Simulation summary

NaCaMgCrSi$_{4}$O$_{12}$ (C2, #5) by r²SCAN+U => effective mass of holes at 3° to the c-axis 6.7 mₑ
LiV(PO$_{4}$)F (P$\bar{1}$, #2) by r²SCAN+U => effective mass of holes at 14° to the c-axis 4.0 mₑ, hole effective mass m$_{h}$* at 14° from the (100) normal 6.8 mₑ, effective mass of holes at 16° to the b-axis 16 mₑ